crystal & case & functional & main component V$_{zz}$ of the lithium EFG tensor [10²¹ V/m²] & asymmetry parameter of the electric field gradient at the lithium site & ⁷Li QCC [MHz] & ν$_{NQR}$(⁷Li) [MHz] \\
\hline
alpha-lithium nitride & element: Li & DFT-LDA & -0.705 & 0.00 & 0.682 & 0.341 \\